DFT results

Q: What does HSE06 + spin-orbit coupling give for In0.375Ga0.625N/In0.1875Ga0.8125N on In0.375Ga0.625N(0001) (remark: this method failed a lab check: barrier for holes)?
A: The hole barrier from the first layer into the second is 0.103 eV.

Q: What does r²SCAN+rVV10 give for P213 CoSi(110) on F-43m CdSe(110)?
A: The shortest distance across is 2.27 Å and the interface dipole is 0.612 eV.